Cu₂O₃Sr [Cmmm], evaluated at temperature T = 600 K
functional: r2SCAN meta-GGA
lattice thermal conductivity κL: 4.0 W/(m K)
lattice thermal conductivity κl in the absence of isotopic disorder: 4.0 W/(m K)
lattice thermal conductivity at a crystallite size of 100 nm: 3.2 W/(m K)
lattice heat diffusivity: 1.4 mm²/s
CV: 2.99 MJ/(m³ K)
anharmonic linewidth/frequency (heat-capacity-weighted, %): 5.4

Mg₂SeTe [R3m], evaluated at temperature T = 300 K
functional: r²SCAN+rVV10
phonon frequency below which 50% of the heat is carried: 43 cm^-1
phonon frequency below which 90% of the heat is carried: 85 cm^-1

C₄H₆FO₆Tb [C2/m]
functional: r²SCAN and r²SCAN+rVV10
remark: has imaginary modes
optical dielectric constant: 2.59
RI: 1.61
refractive index anisotropy (Δn): 0.175
sub-bandgap reflectance: 0.055
electronic dipole polarizability: 14.1 Å³ per formula unit
max. polar LO freq.: 3538 cm^-1

AlC₄Ti₃ [Pm3̄m], evaluated at temperature T = 600 K
functional: r2SCAN meta-GGA
remark: metallic, and in good metals electrons carry most of the heat; by r2SCAN, their part is 43 W/(m K) at 300 K; the lattice part leaves out scattering by electrons, so may be too high
lattice thermal conductivity κL: 12 W/(m K)
lattice thermal conductivity κl in the absence of isotopic disorder: 12 W/(m K)
lattice thermal conductivity at a crystallite size of 100 nm: 9.2 W/(m K)
lattice heat diffusivity: 3.2 mm²/s
CV: 3.75 MJ/(m³ K)
anharmonic linewidth/frequency (heat-capacity-weighted, %): 1.9

AlB₃O₇Sr [Cmme]
functional: HSE06 hybrid DFT
optical dielectric constant: 2.96
RI: 1.72
refractive index anisotropy (Δn): 0.010
sub-bandgap reflectance: 0.070
electronic dipole polarizability: 9.98 Å³ per formula unit

GeHg₂O₄ [Fddd]
functional: r²SCAN+rVV10
formation energy: -1.05 eV per atom

AgBiSnS4 [Imma]
functional: r²SCAN+rVV10
shortest Ag–S distance: 2.53 angstrom
shortest Sn–S distance: 2.54 angstrom
shortest Bi–S distance: 2.79 angstrom

Ag₂Al₂STe₃ [C2]
functional: r²SCAN and r²SCAN+rVV10
total (electronic + ionic) dielectric constant: 9.2

NbOI₂ (niobium oxide diiodide) [C2]
functional: r²SCAN+rVV10
vibrational Helmholtz free energy at 50 K: 36 meV/atom
vibrational Helmholtz free energy at 100 K: 31 meV/atom
vibrational Helmholtz free energy at 200 K: 10 meV/atom
vibrational Helmholtz free energy at 298 K: -21 meV/atom
vibrational Helmholtz free energy at 600 K: -158 meV/atom
vibrational Helmholtz free energy at 1000 K: -398 meV/atom

CsCl-type thallium(I) iodide
functional: HSE06 with spin–orbit coupling
intrinsic electrical conductivity divided by the relaxation time at 900 K: 0.0036 ×10¹⁸ per Ω m s

KSrPO₄ (potassium strontium phosphate) [Pnma]
functional: r2SCAN meta-GGA
remark: has imaginary modes; without LO-TO splitting
maximum zone-center phonon frequency (no LO-TO splitting): 1086 cm^-1

Li₈Nb₇O₂₄Ta [R3], evaluated at temperature T = 600 K
functional: r2SCAN meta-GGA
third-order anharmonic force in classically sampled thermal configurations as a percent of the harmonic force: 22
4ph percentage of the scattering rate of heat-carrying modes: 12

Ca₃Fe₂N₄ [Imm2], evaluated at temperature T = 600 K
functional: r2SCAN meta-GGA
frequency at 50% cumulative lattice thermal conductivity for 100 nm grains: 79 cm^-1
frequency at 90% cumulative lattice thermal conductivity for 100 nm grains: 237 cm^-1

SrTeO₄ (strontium tellurate) [Pbcn]
functional: r2SCAN meta-GGA
electron polaron coupling constant α: 2.70
conduction-band polaron binding energy: 141 meV
electron polaron mass: 0.96 m_e
hole polaron coupling constant (Froehlich alpha): 7.34
effective LO phonon energy ħω_LO: 50 meV

S₃SeW₂ [Pm]
functional: r²SCAN+rVV10 and r²SCAN
remark: signs depend on the cell's orientation
piezoelectric charge coefficient d11: 1.9 pC/N
piezoelectric charge coefficient d12: -1.9 pC/N
piezoelectric charge coefficient d13: 0.0 pC/N
piezoelectric charge coefficient d15: -1.4 pC/N
piezoelectric charge coefficient d24: -1.4 pC/N
piezoelectric charge coefficient d26: -3.8 pC/N

CsErS₄Si [P2₁2₁2₁], evaluated at temperature T = 300 K
functional: r²SCAN+rVV10
median speed of the phonons responsible for heat conduction along the easiest heat-flow direction: 1.2 km s⁻¹
median lifetime of heat-carrying phonons along the direction of highest thermal conductivity: 7.9 ps